[r2SCAN] Ca2LaNdO4 in Imma: least plasma energy over polarisations = 3.60 eV, ratio of the second-greatest to the greatest of the three principal plasma energies = 0.94, share of sunlight that a flat surface absorbs = 48 %, transmittance of daylight through a film 10 nm thick = 77 %, plasmonic quality −ε1/ε2 at 633 nm = 0.80, reflectance at 633 nm = 46 %
[r2SCAN+rVV10] YMnTe4 in P4/nmm: least plasma energy over polarisations = 0.03 eV, ratio of the second-greatest to the greatest of the three principal plasma energies = 1, share of sunlight that a flat surface absorbs = 50 %, transmittance of daylight through a film 10 nm thick = 70 %, plasmonic quality −ε1/ε2 at 633 nm = 0.00, reflectance at 633 nm = 43 %
[r2SCAN] Li4Cu8GeSi3 in Pm-3m: least plasma energy over polarisations = 7.36 eV, ratio of the second-greatest to the greatest of the three principal plasma energies = 1, share of sunlight that a flat surface absorbs = 29 %, transmittance of daylight through a film 10 nm thick = 72 %, plasmonic quality −ε1/ε2 at 633 nm = 2.31, reflectance at 633 nm = 71 %
[r2SCAN] Sn3SbO8 in Immm: least plasma energy over polarisations = 2.34 eV, ratio of the second-greatest to the greatest of the three principal plasma energies = 0.85, share of sunlight that a flat surface absorbs = 73 %, transmittance of daylight through a film 10 nm thick = 91 %, plasmonic quality −ε1/ε2 at 633 nm = 0.00, reflectance at 633 nm = 12 %
[r2SCAN] KWN2 in P4/nmm: least plasma energy over polarisations = 0.38 eV, ratio of the second-greatest to the greatest of the three principal plasma energies = 1, share of sunlight that a flat surface absorbs = 73 %, transmittance of daylight through a film 10 nm thick = 68 %, plasmonic quality −ε1/ε2 at 633 nm = 0.00, reflectance at 633 nm = 19 %
[r2SCAN+rVV10] Li15Mg9Pd11AgSn12 in P3m1, wavelength: 633, thickness: 10: least plasma energy over polarisations = 5.49 eV, ratio of the second-greatest to the greatest of the three principal plasma energies = 1, width of the clear window above the lowest plasmon = 0.09 eV, reflectance at 633 nm = 71 %, plasmonic quality −ε1/ε2 at 633 nm = 2.26, lightness L* = 55
[r2SCAN] Ga2AlO4 in Imma: least plasma energy over polarisations = 0.53 eV, ratio of the second-greatest to the greatest of the three principal plasma energies = 0.93, share of sunlight that a flat surface absorbs = 76 %, transmittance of daylight through a film 10 nm thick = 79 %, plasmonic quality −ε1/ε2 at 633 nm = 0.00, reflectance at 633 nm = 9 %
[r2SCAN] SrNd2B15H2 in I4/mmm: least plasma energy over polarisations = 0.46 eV, ratio of the second-greatest to the greatest of the three principal plasma energies = 1, share of sunlight that a flat surface absorbs = 49 %, transmittance of daylight through a film 10 nm thick = 85 %, plasmonic quality −ε1/ε2 at 633 nm = 0.00, reflectance at 633 nm = 5 %
[r2SCAN+rVV10] K2Cu3Se3 in P4/nmm: least plasma energy over polarisations = 0.43 eV, ratio of the second-greatest to the greatest of the three principal plasma energies = 1, share of sunlight that a flat surface absorbs = 75 %, transmittance of daylight through a film 10 nm thick = 78 %, plasmonic quality −ε1/ε2 at 633 nm = 0.00, reflectance at 633 nm = 18 %
[r2SCAN] ordered Sr0.5Ca0.5NiH3 in P4/nmm: least plasma energy over polarisations = 3.63 eV, ratio of the second-greatest to the greatest of the three principal plasma energies = 1, share of sunlight that a flat surface absorbs = 47 %, transmittance of daylight through a film 200 nm thick = 1 %, plasmonic quality −ε1/ε2 at 555 nm = 0.00, reflectance at 555 nm = 18 %
[r2SCAN] Zr9S in Fddd, wavelength: 633, thickness: 10: least plasma energy over polarisations = 1.47 eV, ratio of the second-greatest to the greatest of the three principal plasma energies = 0.95, reflectance at 633 nm = 59 %, plasmonic quality −ε1/ε2 at 633 nm = 0.14, lightness L* = 80, redness a* = 1
[r2SCAN] L12 Cu3Al in Pm-3m: least plasma energy over polarisations = 9.02 eV, ratio of the second-greatest to the greatest of the three principal plasma energies = 1, plasmonic quality −ε1/ε2 at 633 nm = 5.17, reflectance at 633 nm = 89 %, contrast of the reflectance between polarisations at 633 nm = 0 points
[r2SCAN] Th2P3S in Pmma, wavelength: 633, thickness: 10: least plasma energy over polarisations = 1.20 eV, ratio of the second-greatest to the greatest of the three principal plasma energies = 0.61, reflectance at 633 nm = 33 %, plasmonic quality −ε1/ε2 at 633 nm = 0.00, lightness L* = 67, redness a* = 0.00
[r2SCAN] Li12Ca2La2Te3 in P4/nmm: least plasma energy over polarisations = 0.51 eV, ratio of the second-greatest to the greatest of the three principal plasma energies = 1, share of sunlight that a flat surface absorbs = 26 %, transmittance of daylight through a film 10 nm thick = 80 %, plasmonic quality −ε1/ε2 at 800 nm = 4.86, reflectance at 800 nm = 89 %
[r2SCAN] Al2WCN2 in R3m: least plasma energy over polarisations = 0.04 eV, ratio of the second-greatest to the greatest of the three principal plasma energies = 1, share of sunlight that a flat surface absorbs = 68 %, transmittance of daylight through a film 200 nm thick = 4 %, plasmonic quality −ε1/ε2 at 555 nm = 0.00, reflectance at 555 nm = 25 %
[r2SCAN] Cu4AlS5 in I-4: least plasma energy over polarisations = 2.87 eV, ratio of the second-greatest to the greatest of the three principal plasma energies = 1, share of sunlight that a flat surface absorbs = 47 %, transmittance of daylight through a film 10 nm thick = 90 %, plasmonic quality −ε1/ε2 at 633 nm = 1.19, reflectance at 633 nm = 50 %
[r2SCAN] HfNb2Te9 in P21/m, wavelength: 633, thickness: 10: least plasma energy over polarisations = 1.05 eV, ratio of the second-greatest to the greatest of the three principal plasma energies = 0.44, reflectance at 633 nm = 41 %, plasmonic quality −ε1/ε2 at 633 nm = 0.00, lightness L* = 70, redness a* = 1
[PBEsol] Rh2Ir in P63/mmc, wavelength: 633, thickness: 10: least plasma energy over polarisations = 7.67 eV, ratio of the second-greatest to the greatest of the three principal plasma energies = 1, reflectance at 633 nm = 80 %, plasmonic quality −ε1/ε2 at 633 nm = 0.98, lightness L* = 91, redness a* = 0.00
[r2SCAN] RbBa3Ca12Nb16O48 in Pm: least plasma energy over polarisations = 3.58 eV, ratio of the second-greatest to the greatest of the three principal plasma energies = 0.93, share of sunlight that a flat surface absorbs = 46 %, transmittance of daylight through a film 10 nm thick = 96 %, plasmonic quality −ε1/ε2 at 633 nm = 1.00, reflectance at 633 nm = 44 %
[r2SCAN] Sc3O4 in Fd-3m: least plasma energy over polarisations = 2.82 eV, ratio of the second-greatest to the greatest of the three principal plasma energies = 1, share of sunlight that a flat surface absorbs = 62 %, transmittance of daylight through a film 10 nm thick = 96 %, plasmonic quality −ε1/ε2 at 633 nm = 0.08, reflectance at 633 nm = 20 %
[PBEsol] Mg3Zr9C2N10 in P-3m1, wavelength: 555, thickness: 200: least plasma energy over polarisations = 4.60 eV, ratio of the second-greatest to the greatest of the three principal plasma energies = 1, reflectance at 555 nm = 13 %, plasmonic quality −ε1/ε2 at 555 nm = 0.00, lightness L* = 44, redness a* = 4
[r2SCAN] SrLaC4 in Imma: least plasma energy over polarisations = 2.86 eV, ratio of the second-greatest to the greatest of the three principal plasma energies = 0.72, share of sunlight that a flat surface absorbs = 49 %, transmittance of daylight through a film 10 nm thick = 94 %, plasmonic quality −ε1/ε2 at 633 nm = 0.86, reflectance at 633 nm = 35 %
[r2SCAN] cubic SrTaO3: least plasma energy over polarisations = 5.01 eV, ratio of the second-greatest to the greatest of the three principal plasma energies = 1, share of sunlight that a flat surface absorbs = 35 %, transmittance of daylight through a film 10 nm thick = 85 %, plasmonic quality −ε1/ε2 at 633 nm = 3.36, reflectance at 633 nm = 75 %
[r2SCAN+rVV10] BaSnS in P4/nmm: least plasma energy over polarisations = 1.78 eV, ratio of the second-greatest to the greatest of the three principal plasma energies = 1, share of sunlight that a flat surface absorbs = 45 %, transmittance of daylight through a film 10 nm thick = 57 %, plasmonic quality −ε1/ε2 at 633 nm = 0.69, reflectance at 633 nm = 57 %
[r2SCAN+rVV10] Ba2SnSbO6 in P4/mmm: least plasma energy over polarisations = 0.27 eV, ratio of the second-greatest to the greatest of the three principal plasma energies = 1, share of sunlight that a flat surface absorbs = 61 %, transmittance of daylight through a film 10 nm thick = 66 %, plasmonic quality −ε1/ε2 at 633 nm = 0.00, reflectance at 633 nm = 11 %
[r2SCAN+rVV10] Ba3LaZr2Ti2N8 in Pm: least plasma energy over polarisations = 1.23 eV, ratio of the second-greatest to the greatest of the three principal plasma energies = 0.91, share of sunlight that a flat surface absorbs = 75 %, transmittance of daylight through a film 10 nm thick = 75 %, plasmonic quality −ε1/ε2 at 1550 nm = 0.88, reflectance at 1550 nm = 50 %
[r2SCAN+rVV10] MgIn4N5 in I-4, wavelength: 633, thickness: 10: least plasma energy over polarisations = 2.62 eV, ratio of the second-greatest to the greatest of the three principal plasma energies = 0.99, width of the clear window above the lowest plasmon = 0.00 eV, reflectance at 633 nm = 6 %, plasmonic quality −ε1/ε2 at 633 nm = 0.00, lightness L* = 36
[r2SCAN] Ca2YC6 in C2/m: least plasma energy over polarisations = 0.97 eV, ratio of the second-greatest to the greatest of the three principal plasma energies = 0.79, share of sunlight that a flat surface absorbs = 56 %, transmittance of daylight through a film 10 nm thick = 92 %, plasmonic quality −ε1/ε2 at 633 nm = 0.72, reflectance at 633 nm = 35 %
[r2SCAN] PtAu2Al6 in I4/mmm: least plasma energy over polarisations = 7.52 eV, ratio of the second-greatest to the greatest of the three principal plasma energies = 1, share of sunlight that a flat surface absorbs = 23 %, transmittance of daylight through a film 10 nm thick = 70 %, plasmonic quality −ε1/ε2 at 633 nm = 4.07, reflectance at 633 nm = 88 %
[r2SCAN+rVV10] Ta2N3 in P-4m2: least plasma energy over polarisations = 2.11 eV, ratio of the second-greatest to the greatest of the three principal plasma energies = 1, share of sunlight that a flat surface absorbs = 60 %, transmittance of daylight through a film 10 nm thick = 51 %, plasmonic quality −ε1/ε2 at 633 nm = 0.00, reflectance at 633 nm = 29 %
[r2SCAN+rVV10] Li6Zn5Mo11N22 in P3m1: least plasma energy over polarisations = 0.00 eV, ratio of the second-greatest to the greatest of the three principal plasma energies = 1, share of sunlight that a flat surface absorbs = 66 %, transmittance of daylight through a film 10 nm thick = 49 %, plasmonic quality −ε1/ε2 at 633 nm = 0.00, reflectance at 633 nm = 31 %
[r2SCAN+rVV10] Ho3AsSeS in Imm2: least plasma energy over polarisations = 4.79 eV, ratio of the second-greatest to the greatest of the three principal plasma energies = 0.94, share of sunlight that a flat surface absorbs = 41 %, transmittance of daylight through a film 10 nm thick = 83 %, plasmonic quality −ε1/ε2 at 633 nm = 0.97, reflectance at 633 nm = 46 %